Simulation summary

With rev-vdW-DF2, we obtain for a single chlorine solute atom on a substitutional site 4.0 Å below the (110) surface of rhodium (remark: this method missed its lab check on pure metals) a substitution energy (Cl taken from gaseous HCl minus ½ H2, Rh returned to solid Rh) of 3.29 eV and a segregation energy (from the like site 5.2 Å deep, negative if this site is favored) of -0.01 eV.
With RPBE on rescaled rev-vdW-DF2 geometries, we obtain for As-substituted RhAl(110) (one Al replaced in the terminating Al/Rh plane) (remark: the same calculation in rev-vdW-DF2 missed its lab check on pure metals) a substitution energy (As taken from gaseous AsH3 minus 3/2 H2, Al returned to solid Al) of 0.09 eV and a segregation energy (from the like site 4.3 Å deep, negative if this site is favored) of -2.13 eV.
Calculations on a single fluorine solute atom on a substitutional site 2.2 Å below the (0001) surface of titanium (relaxed F position: off-site) with r2SCAN+rVV10 on rescaled rev-vdW-DF2 geometries (remark: the same calculation in rev-vdW-DF2 missed its lab check on pure metals; magnetic, but relaxed without spin; metastable, as a structure with a displaced host atom lies over 1 eV lower) yield a substitution energy (F taken from gaseous HF minus ½ H2, Ti returned to solid Ti) of 0.51 eV and a segregation energy (from the like site 4.5 Å deep, negative if this site is favored) of 0.23 eV.
With rev-vdW-DF2, we obtain for substitutional Ag at the Ti site 1.8 Å below the Si-terminated C54-TiSi2(111) surface (lattice parameters a < b < c, Ag moves off the lattice site on relaxation) (remark: this method missed its lab check on pure metals; the clean surface is partly reconstructed) a substitution energy (Ag taken from solid Ag, Ti returned to solid Ti) of 2.34 eV and a segregation energy (from the like site 4.7 Å deep, negative if this site is favored) of -1.09 eV.
Calculations on Al_Si in NiSi(010) (Ni/Si-terminated, site depth 1.6 Å) (b < a < c setting) with RPBE on rescaled rev-vdW-DF2 geometries (remark: the same calculation in rev-vdW-DF2 missed its lab check on pure metals) yield a substitution energy (Al taken from solid Al, Si returned to solid Si) of 0.02 eV and a segregation energy (from the like site 5.0 Å deep, negative if this site is favored) of 0.05 eV.
Calculations on S in place of one Ni atom in the top plane of the ferromagnetic Ni(111) surface with RPBE on rescaled rev-vdW-DF2 geometries (remark: the same calculation in rev-vdW-DF2 missed its lab check on pure metals) yield a substitution energy (S taken from gaseous H2S minus H2, Ni returned to ferromagnetic solid Ni) of -0.50 eV and a segregation energy (from the like site 4.0 Å deep, negative if this site is favored) of -1.45 eV.
With rev-vdW-DF2, we obtain for one Ge atom replacing one Si atom 2.5 Å under the Si-terminated (112) face of MoSi2 in its tetragonal form (remark: this method missed its lab check on pure metals) a substitution energy (Ge taken from solid Ge, Si returned to solid Si) of 0.70 eV and a segregation energy (from the like site 4.4 Å deep, negative if this site is favored) of 0.12 eV.
Calculations on substitutional P at the Nb site 4.1 Å below the Si-terminated NbSi2(10-12) surface (relaxed P position: off-site) with RPBE on rescaled rev-vdW-DF2 geometries (remark: the same calculation in rev-vdW-DF2 missed its lab check on pure metals; metastable, as a structure with a displaced host atom lies lower) yield a substitution energy (P taken from gaseous PH3 minus 3/2 H2, Nb returned to solid Nb) of 3.97 eV.